DFT results

## MnCoNi2B4 (Pm)
WC results
magnetic moment: 0.1 Bohr magnetons per atom

## AgPd8 (I4/mmm), +2.4% (001) biaxial strain
r2SCAN results
near-Fermi-level density of states (DOS, window half-width ≈ 0.2 eV): 1.708 states/eV per atom
energy relative to the unstrained structure: 6.025 meV per atom
mean biaxial stress (tension positive): 2.227 GPa

## Hf6CN2 (P-31m), -1.5% (10-10) biaxial strain
r2SCAN+SOC results
near-Fermi-level density of states (DOS, window half-width ≈ 0.2 eV): 0.779 states/eV per atom
energy relative to the unstrained structure: 9.241 meV per atom
mean biaxial stress (tension positive): -6.450 GPa

## Cr2Hf3C2N3 (R3m)
HSE06 results
computed VBM–CBM gap: 0.0 eV

## Al5AgIrY (C2/m), uniaxially strained by +1% along [010]
r2SCAN results
volume per atom: 18 Å³/atom

## PtNiMo2 (Pmm2), pressure: 2 GPa
r2SCAN results
near-Fermi-level density of states (DOS, window half-width ≈ 0.2 eV): 0.761 states/eV per atom
Fermi-surface average of vF: 3.490 10⁵ m/s

## Co4NiVS8 (R3m), +3% biaxial strain in the (0001) plane
r2SCAN results
largest single-site spin moment (m_max): 2.215 Bohr magnetons
energy relative to the unstrained structure: 19.58 meV per atom
mean biaxial stress (tension positive): 6.770 GPa

## C26H26S2 (P-1), at 4 GPa
r2SCAN+D3(BJ) results
remark: doubtful
mh* (harmonic average over directions): 1.115 m₀

## AuHfB4 (P6/mmm)
WC results
near-Fermi-level density of states (DOS, window half-width ≈ 0.2 eV): 0.325 states/eV per atom

## InZnAsSe (R3m)
PBEsol results
wavenumber of the lowest-lying optical phonon at the Brillouin zone centre (negative if imaginary): 44.37 1/cm
absorption edge at α = 10 μm⁻¹: 1.875 eV
reflectance at 589 nm: 36.01 %
n at 589 nm: 3.860
optical constant k at λ = 589 nm: 0.713
n at 193 nm: 1.453

## Ti2WZr2C5 (R-3m), pressure: 12 GPa
r2SCAN+D3(BJ)-ATM+SOC results
near-Fermi-level density of states (DOS, window half-width ≈ 0.4 eV): 0.224 states/eV per atom

## Au2AgCu2Sn2 (C2/m)
BEEF-vdW results
computed VBM–CBM gap: 0.0 eV